First-principles data

formula  space group  system  functional  remark  result
ordered Mg0.5Zn0.5S  Pmc2_1, No. 26  -  r²SCAN  -  Mg root mean square displacement (1D RMSD) at 298 K 0.109 Å; Zn root mean square displacement (1D RMSD) at 298 K 0.108 Å; S root mean square displacement (1D RMSD) at 298 K 0.098 Å
Cu2Sr4O7  P2_1/c, No. 14  -  r²SCAN with spin–orbit coupling  The undoped crystal's own electrons and holes change the coefficient by 10 μV/K or more up to 10¹⁹ per cm³ at 900 K, and the second set's often at heavier doping and lower temperature too. Those values hang on the gap, and on giving electrons and holes the same relaxation time. r2SCAN usually makes a gap too narrow. HSE06 gives these bands a gap of 2.18 eV  Seebeck coefficient S (undoped, DOS scattering, 600 K) 479 uV/K; Seebeck coefficient S (undoped, DOS scattering, 900 K) 232 uV/K
BeGeSb2  I-42d, No. 122  CB electrons  r²SCAN with spin–orbit coupling  The undoped crystal's own electrons and holes change the coefficient by 10 μV/K or more up to 10¹⁹ per cm³ at 300 K, up to 10¹⁹ at 600 K and up to 10²⁰ at 900 K, and the second set's often at heavier doping and lower temperature too. Those values, of which some even have their sign reversed, hang on the gap, and on giving electrons and holes the same relaxation time. r2SCAN usually makes a gap too narrow. HSE06 gives these bands a gap of 0.36 eV  highest power factor normalised by the relaxation time at 300 K 7.3 ×10¹⁰ W/(m K² s); highest power factor normalised by the relaxation time at 600 K 28 ×10¹⁰ W/(m K² s); highest power factor normalised by the relaxation time at 900 K 59 ×10¹⁰ W/(m K² s)
Be2Sn2AsP3  C2  at 600 K  r²SCAN  -  size of cubic forces relative to harmonic forces in per cent for classical thermal motion 22; percentage share of four-phonon interactions in the scattering of heat-conducting phonons 12; percentage contribution of tunneling to thermal conductivity 1
Ba3Si4P6  P2_1/m, No. 11  holes  HSE06 with spin–orbit coupling  -  highest power factor normalised by the relaxation time at 300 K 4.2 ×10¹⁰ W/(m K² s); highest power factor normalised by the relaxation time at 600 K 12 ×10¹⁰ W/(m K² s); highest power factor normalised by the relaxation time at 900 K 19 ×10¹⁰ W/(m K² s)
MoO2 (molybdenum dioxide)  Fm-3m, No. 225  for T = 600 K  r²SCAN+U  -  upper cut-off frequency enclosing 50% of the integrated spectral thermal conductivity κ(ω) 145 cm-1; upper cut-off frequency enclosing 90% of the integrated spectral thermal conductivity κ(ω) 474 cm-1
CuCrP2Se6 (copper chromium selenophosphate)  C2, No. 5  -  r²SCAN+rVV10  without LO-TO splitting  highest phonon wavenumber at q = 0 (without LO–TO splitting) 490 cm-1
InAgTeS  Cc, No. 9  -  r²SCAN+rVV10  -  rms displacement of Te along the a axis at 298 K 0.134 Å; r.m.s. amplitude of vibration of tellurium parallel to the b axis at 298 K 0.132 Å; rms thermal displacement of Te atoms parallel to c at 298 K 0.153 Å; rms displacement of S along the a axis at 298 K 0.136 Å; r.m.s. amplitude of vibration of sulfur parallel to the b axis at 298 K 0.135 Å; rms thermal displacement of S atoms parallel to c at 298 K 0.129 Å